Simulation summary

formula, space group, case, theory, work function [eV]
ZrTiSi2, "Pmc21, orthorhombic", "(010) surface, film thickness 10.4 Å", PBE, 3.8